Simulation summary

Within LDA, Ti3CN2 in Immm is found to have a density of states within about 0.2 eV of the Fermi level of 0.357 states/eV per atom.

Within PBE, a (0001) film of VSi2 (about 8 Å thick, with Ta for the outermost V) (remark: doubtful) is found to have a density of states within about 0.2 eV of the Fermi level of 0.758 states/eV per atom.

Within PBE, a (001)-oriented Ga$_4$Ni$_3$ surface in C2/m (9.3 Å thin film) is found to have a density of states within about 0.2 eV of the Fermi level of 0.543 states/eV per atom.

A two-dimensional structure of MoReS$_2$Se$_2$ in Cm (1 ML) was studied in PBE+D3(BJ), where its density of states within about 0.2 eV of the Fermi level equals 0.484 states/eV per atom.

Within PBEsol, GePt$_2$Si in P2$_1$/m is found to have a density of states within about 0.2 eV of the Fermi level of 0.264 states/eV per atom.

Within PBEsol, a sheet of HfSeTe in P3m1 (2 layers) is found to have a density of states within about 0.2 eV of the Fermi level of 0.188 states/eV per atom.

A (100)-cut slab of NiSi (nickel monosilicide) (thickness t ≈ 10 Å) was studied in RPBE, where its density of states within about 0.2 eV of the Fermi level equals 0.425 states/eV per atom.

MoSi$_4$Ti in F222 was studied in PBEsol, where its density of states within about 0.2 eV of the Fermi level equals 0.346 states/eV per atom.

a (100)-oriented Cu3Ti-type Cu$_3$Sn surface (6.4 Å thin film) was studied in PBEsol, where its density of states within about 0.2 eV of the Fermi level equals 0.365 states/eV per atom.

a (10$\bar{1}$1)-oriented α-molybdenum diboride surface (8.2 Å thin film) was studied in r2SCAN, where its density of states within about 0.2 eV of the Fermi level equals 0.454 states/eV per atom.

a (001)-oriented Ag$_2$HgSr surface in Cmcm (7.5 Å thin film) was studied in RPBE, where its density of states within about 0.2 eV of the Fermi level equals 0.530 states/eV per atom.

a (110)-oriented Al$_3$Rh surface in P4/mmm (6.0 Å thin film) was studied in LDA, where its density of states within about 0.2 eV of the Fermi level equals 0.630 states/eV per atom.

Within r2SCAN, a (0001)-oriented CIn surface in P6$_3$/mmc (12.5 Å thin film) is found to have a density of states within about 0.2 eV of the Fermi level of 0.339 states/eV per atom.

Within r2SCAN, Mn2P in P-62m is found to have a density of states within about 0.2 eV of the Fermi level of 0.633 states/eV per atom, a spin polarisation near the Fermi level of -62.41 % and a largest spin moment on one atom of 2.962 μB. As measured, Mn2P (P-62m) has an ordered moment of 0.02 μB (hexagonal, for Mn, 4.2 K, Mn I site).

a (001)-oriented Ge$_3$NbSi$_3$Ta$_2$ surface in C2 (13.3 Å thin film) was studied in PBEsol, where its density of states within about 0.2 eV of the Fermi level equals 0.517 states/eV per atom.

a (11$\bar{2}$0)-oriented HfMoN$_2$ surface in P$\bar{6}$m2 (7.3 Å thin film) was studied in PBE, where its density of states within about 0.2 eV of the Fermi level equals 0.546 states/eV per atom.

a (001)-oriented As$_2$Ni$_4$Zr surface in P4$_2$/mnm (5.6 Å thin film) was studied in LDA, where its density of states within about 0.2 eV of the Fermi level equals 0.887 states/eV per atom.

Se$_4$SnV in C2/m was studied in PBE+D3(BJ), where its density of states within about 0.2 eV of the Fermi level equals 0.589 states/eV per atom, its spin polarisation near the Fermi level equals 40.46 % and its largest spin moment on one atom equals 0.943 μB.

a (11$\bar{2}$0)-oriented N$_2$WZr surface in P$\bar{6}$m2 (5.5 Å thin film) was studied in r2SCAN, where its density of states within about 0.2 eV of the Fermi level equals 0.199 states/eV per atom.

Within PBEsol, a (10-10) film of SnCu (about 7 Å thick) (remark: doubtful) is found to have a density of states within about 0.2 eV of the Fermi level of 0.476 states/eV per atom.

a (110)-oriented BCoFe surface in Fmmm (7.1 Å thin film) was studied in LDA, where its density of states within about 0.2 eV of the Fermi level equals 0.811 states/eV per atom, its spin polarisation near the Fermi level equals -34.01 % and its largest spin moment on one atom equals 2.792 μB.

Within WC, a (001)-oriented AuSn$_2$ surface in I4/mmm (6.5 Å thin film) is found to have a density of states within about 0.2 eV of the Fermi level of 0.504 states/eV per atom.

Within PBEsol, a (001) slab of WGe$_2$ (tungsten digermanide) in I4/mmm (12.3 Å thin film) is found to have a density of states within about 0.2 eV of the Fermi level of 0.706 states/eV per atom.

Within rev-vdW-DF2, a (110)-oriented fluorite-type Al$_2$Cu surface (4.0 Å thin film) (remark: doubtful: the k-mesh, or the interpolation on it, may be too coarse) is found to have a density of states within about 0.2 eV of the Fermi level of 0.434 states/eV per atom.